Calculated properties

Formula  Space group  System  Theory  Remark  Result
rhombohedral CaNi9Al9 intermetallic  R3m  (0001) surface plane, spin-paired calculation  r2SCAN meta-GGA  -  surface energy σ 0.87 J m-2
HoCoSn  Pnma  (101) surface  r2SCAN meta-GGA  -  r²SCAN adsorption energy E_ads of molecularly adsorbed CH4 -0.25 eV
tetragonal Ho2 La1 Pr1 Sb2 Se2  I4/mmm  -  DFT (PBEsol)  -  volume 27.7 A^3/atom
Dy(IO3)3  P21/c  -  r2SCAN meta-GGA  4f moments left out  magnetic moment 0.00 Bohr magnetons per atom